| Crystal | Case | Method | Shortest B-W distance [Å] | Bader charge of the B solute [e] | Expansion normal to the boundary, relative to the clean one [Å] |
|---|---|---|---|---|---|
| B solute at a symmetric Σ11 (332)/[1-10] tilt boundary in BCC W | solute in interstitial positions, 1.06 per nm² of boundary area | r2SCAN meta-GGA | 2.15 | -1.06 | 0.09 |